Simulation summary

DD-PBE0 + transition-state theory with r²SCAN prefactors predicts that O-site vacancy in 1:1 In:Zn amorphous oxide (cation atomic ratio) (remark: a learned potential made the glass; not checked against measurements) has a standard deviation over samples of the activation energy of the defect's diffusivity (charge +2, 100 to 400 °C) of 0.15 eV.